Relaxed structures from a DFT study of the reaction Al(N(CH3)2)3* → Al(N(CH3)2)2* + N(CH3)2* on Al-terminated RuAl(100) precovered with 1.9 (EtCp) per nm²

They can include metastable forms and reference structures, such as a clean host or a free molecule. Learned potentials proposed many of the starting structures, and made any amorphous part.

A slab (Al72C21H27Ru54), relaxed in rev-vdW-DF2 with the first 72 atoms held:
174
Lattice="12.6974 0 0 0 12.6974 0 0 0 27.5" pbc="T T F"
Al 0 0 6
Al 4.233 0 6
Al 8.465 0 6
Al 2.116 2.116 6
Al 6.349 2.116 6
Al 10.581 2.116 6
Al 0 4.233 6
Al 4.233 4.233 6
Al 8.465 4.233 6
Al 2.116 6.349 6
Al 6.349 6.349 6
Al 10.581 6.349 6
Al 0 8.465 6
Al 4.233 8.465 6
Al 8.465 8.465 6
Al 2.116 10.581 6
Al 6.349 10.581 6
Al 10.581 10.581 6
Ru 2.116 0 7.496
Ru 6.349 0 7.496
Ru 10.581 0 7.496
Ru 0 2.116 7.496
Ru 4.233 2.116 7.496
Ru 8.465 2.116 7.496
Ru 2.116 4.233 7.496
Ru 6.349 4.233 7.496
Ru 10.581 4.233 7.496
Ru 0 6.349 7.496
Ru 4.233 6.349 7.496
Ru 8.465 6.349 7.496
Ru 2.116 8.465 7.496
Ru 6.349 8.465 7.496
Ru 10.581 8.465 7.496
Ru 0 10.581 7.496
Ru 4.233 10.581 7.496
Ru 8.465 10.581 7.496
Al 0 0 8.993
Al 4.233 0 8.993
Al 8.465 0 8.993
Al 2.116 2.116 8.993
Al 6.349 2.116 8.993
Al 10.581 2.116 8.993
Al 0 4.233 8.993
Al 4.233 4.233 8.993
Al 8.465 4.233 8.993
Al 2.116 6.349 8.993
Al 6.349 6.349 8.993
Al 10.581 6.349 8.993
Al 0 8.465 8.993
Al 4.233 8.465 8.993
Al 8.465 8.465 8.993
Al 2.116 10.581 8.993
Al 6.349 10.581 8.993
Al 10.581 10.581 8.993
Ru 2.116 0 10.489
Ru 6.349 0 10.489
Ru 10.581 0 10.489
Ru 0 2.116 10.489
Ru 4.233 2.116 10.489
Ru 8.465 2.116 10.489
Ru 2.116 4.233 10.489
Ru 6.349 4.233 10.489
Ru 10.581 4.233 10.489
Ru 0 6.349 10.489
Ru 4.233 6.349 10.489
Ru 8.465 6.349 10.489
Ru 2.116 8.465 10.489
Ru 6.349 8.465 10.489
Ru 10.581 8.465 10.489
Ru 0 10.581 10.489
Ru 4.233 10.581 10.489
Ru 8.465 10.581 10.489
Al 12.691 0.003 11.946
Al 4.237 0.001 11.963
Al 2.125 2.12 11.956
Al 6.343 2.123 11.966
Al 10.578 2.094 11.96
Al 4.235 4.219 11.976
Al 8.432 4.235 11.967
Al 0.013 4.252 11.97
Al 6.361 6.341 11.961
Al 2.104 6.351 11.97
Al 10.592 6.379 11.977
Al -0.001 8.446 11.973
Al 4.228 8.476 11.958
Al 8.473 8.463 11.971
Al 2.129 10.572 11.957
Al 6.353 10.581 11.968
Al 10.565 10.585 11.976
Al 8.466 12.686 11.964
Ru 10.572 4.233 13.399
Ru 10.578 0.018 13.546
Ru 8.489 2.129 13.498
Ru 12.672 2.137 13.483
Ru 2.084 4.248 13.512
Ru 4.218 6.335 13.475
Ru 8.484 6.317 13.544
Ru 2.108 8.451 13.526
Ru 6.345 8.463 13.513
Ru 10.601 8.468 13.54
Ru 12.687 10.567 13.464
Ru 2.121 12.687 13.504
Ru 6.346 12.693 13.518
Ru 4.232 2.138 13.566
Ru 6.358 4.233 13.567
Ru 0.019 6.355 13.565
Ru 4.221 10.572 13.581
Ru 8.495 10.581 13.583
Al 0.004 0.002 14.72
Al 2.072 2.127 14.734
Al 4.223 0.015 14.784
Al 8.47 0.036 14.779
Al 6.383 2.116 14.771
Al 6.327 6.349 14.77
Al 4.217 8.41 14.78
Al 8.476 8.433 14.762
Al 2.049 10.567 14.792
Al 6.362 10.572 14.784
Al 4.198 4.287 14.867
Al 2.147 6.335 14.931
Al 10.615 6.3 14.871
Al 0.019 8.492 14.91
Al 10.663 10.6 14.897
Al 10.598 2.169 14.979
Al 8.531 4.197 14.962
Al 12.622 4.229 14.958
C 10.613 3.075 16.824
C 9.323 3.928 16.938
C 11.782 4.128 16.857
H 12.429 0.668 17.059
C 2.477 6.032 17.126
C 3.186 4.774 17.241
C 11.101 5.423 17.181
H 10.625 8.56 17.239
C 0.124 8.964 17.222
H 2.709 3.794 17.252
C 9.734 5.264 17.339
C 11.437 9.281 17.262
C 11.293 10.686 17.342
H 1.408 6.095 17.354
H 7.807 6.19 17.407
H 0.54 7.98 17.44
C 0.834 10.207 17.412
H 5.317 3.037 17.492
H 8.499 3.482 17.515
H 11.631 6.319 17.521
C 3.435 7.05 17.472
H 10.355 11.211 17.537
C 12.608 11.251 17.498
H 12.562 3.877 17.601
C 4.525 5.027 17.582
H 3.215 8.115 17.562
H 1.91 10.305 17.579
H 1.299 0.164 17.72
H 10.688 2.383 17.683
H 6.541 4.296 17.671
C 4.675 6.449 17.691
H 9.14 7.303 17.718
C 0.213 12.688 17.802
C 8.787 6.276 17.911
H 5.598 6.969 17.949
C 5.533 3.996 17.998
C 12.414 0.427 19.189
H 11.326 0.294 19.276
H 12.642 1.488 19.369
C 8.61 6.08 19.425
C 5.525 3.773 19.518
H 8.274 5.058 19.653
H 6.286 3.033 19.81
H 7.865 6.783 19.826
H 4.543 3.407 19.851
H 9.561 6.248 19.95
H 0.196 12.523 19.975
H 5.732 4.71 20.054
